Compound & Space group & Case & Method & Remark & Energy of formation [eV] \\
\hline
SnSi4C & Cm & neutral C vacancy (V_C) (next to 4 Si), 36-atom supercell, referenced to the pure elements & hybrid DFT (HSE06) & doubtful: it includes the strain energy of another functional's geometry & 0.6 \\